{"formula": "amorphous SiO2 with a surface OH density of 4.1 nm⁻²", "case": "band of the symmetric Si-O stretch of O bonded to C and Si (mixed with the symmetric Si-O stretch of O bonded to two Si; motion of the slab's own bonds; one mode per cell) at the reacting site after the step O-H* + Si(nPr)(OMe)3 → O-Si(OMe)3* + C3H8, 1.5 nm² cell", "xc": "rev-vdW-DF2", "remark": "such values missed their lab check in r2SCAN+rVV10; one small patch, and a learned potential made the glass; the product may have lower forms; less sure, as it couples to atoms that were held", "harmonic vibrational wavenumber ν̃ [cm-1]": 608}
{"formula": "clean Ru(0001) surface", "case": "band of the skeletal bend at C bonded to two C and O (mixed with the Cu-O stretch of O bonded to C and Cu; the 4th highest in wavenumber of 4 such; one mode per cell) at the reacting site after the step Cu(acac)2 → Cu(acac)* + acac*, 1.0 nm² cell", "xc": "r²SCAN+rVV10", "remark": "such values missed their lab check in r2SCAN+rVV10; the product may have lower forms", "harmonic vibrational wavenumber ν̃ [cm-1]": 350, "harmonic freq. (deuterated, H → D) [cm-1]": 326}